Calculated properties

HISS run on Nb2Rh in I4/mcm, (101) surface, 6.0 Å film finished: density of states N(E) averaged over approximately EF ± 0.2 eV = 0.694 states/eV per atom
r2SCAN run on GaScN₂ in C2/m, point defect V(N)× (next to 2 Ga and 4 Sc), 32-atom simulation cell, with respect to the elemental phases finished: energy of formation = 3.62 eV
PBEsol run on TiV2C2, (11-20) film, about 7 Å thick (on the ordered crystal's own axes), with Zr for the outermost Ti finished: average nearest-neighbor distance = 1.972 Å, thickness excluding van der Waals radii = 6.181 Å, substituent–host nearest-neighbor distance in the film = 2.192 Å
r2SCAN run on Cd₆S₄SeTe in P3m1, point defect Ga(Cd) (site 5 of 6), site fraction 1/18 (remark: doubtful: two programs disagree under PBEsol) finished: ⟨d⟩ from the doped site to its 4 NNs = 2.359 Å
PBEsol run on Al₄CuRu, thin (100)-oriented layer, slab thickness of about 12 Å finished: a = 5.157 Å, lattice constant b = 5.938 Å, average nearest-neighbor distance = 2.495 Å, thickness excluding van der Waals radii = 10.24 Å
HSE06 run on Sc₄GeAs₂Se in P2/m, point defect Ti(Sc) (next to 3 As, 1 Ge and 2 Se), dopant: Ti, 12.5% finished: density of states N(E) averaged over approximately EF ± 0.4 eV = 0.219 states/eV per atom
PET-OMat-S (machine-learned potential) run on Ta6Mo2W3Co in Immm finished: G_Hill = 81.26 GPa, Hill-averaged Young's modulus = 217.7 GPa, Γ-point frequency of the computational cell's topmost phonon branch = 225.4 cm⁻¹, enthalpy of mixing ΔH_mix from the Immm end members Ta₆Mo₅Co and Ta₆W₅Co = 6.152 meV per atom, ν (Hill average) = 0.339, longitudinal sound velocity vl (polycrystalline) = 4.607 km/s
PBEsol run on YTiNO2 in I212121, C substituting for N, 1 in 8 finished: cell spin magnetic moment = 1 μ_B, maximum atom-resolved spin moment = 0.333 μ_B